## Zn2SiO4 (amorphous), reaction Zn-O + H2 → Zn-H + H-O of one molecule with one Zn-O bond, at one 2.01 Å bond picked for a low product, with the attacked Zn bonded to 5 O, and the leaving O to 1 Si and 2 Zn at angles of 95° and 140° to the bond, at the transition state
r2SCAN+rVV10 results
remark: a learned potential made the glass; other bonds change too; reducing the cations instead may be far more favourable
Bader charge on Zn at the site of attack: 1.27 e
QTAIM charge of the leaving O atom: -1.44 e
net Bader charge on the reacting molecule's attacking H: -0.33 e
Bader charge on the transferred H atom: 0.39 e

## InGaZnO4 (amorphous), reaction Zn-O + H2S → Zn-SH + H-O of one molecule with one Zn-O bond, at one 1.92 Å bond picked as typical, with the attacked Zn bonded to 4 O, and the leaving O to 1 Ga, 1 Zn and 1 In at angles of 110° and 113° to the bond, before the molecule comes
r2SCAN+rVV10 results
remark: a learned potential made the glass
Bader charge on Zn at the site of attack: 1.29 e
QTAIM charge of the leaving O atom: -1.28 e

## ZnSnO3 (amorphous), reaction Zn-O + NH3 → Zn-NH2 + H-O of one molecule with one Zn-O bond, at one 1.92 Å bond picked for a low transition state, with the attacked Zn bonded to 4 O, and the leaving O to 2 Zn and 1 Sn at angles of 123° and 125° to the bond, at the transition state
r2SCAN+rVV10 results
remark: a learned potential made the glass; other bonds change too; the attacked bond doesn't fully break
Bader charge on Zn at the site of attack: 1.30 e
QTAIM charge of the leaving O atom: -1.28 e
net Bader charge on the reacting molecule's N: -1.44 e
Bader charge on the transferred H atom: 0.59 e